Simulation summary

Compound; Case; Functional; Remark; ²⁹Si isotropic hyperfine coupling constant [MHz]; Anisotropic HF interaction constant b for ²⁹Si (defined by A∥ = a + 2b) [MHz]
Si; Cd substitutional (Cd_Si), charge 0, spin 1, about C3v symmetry, nucleus: Si with 4 Si at 2.36 Å, 5.84 Å from the atom with the most spin, mean of 6 alike; DD-PBE0 on HSE06 geometries; "the ground state is unsure; the isotropic part lacks core polarization"; -2.81; -1.16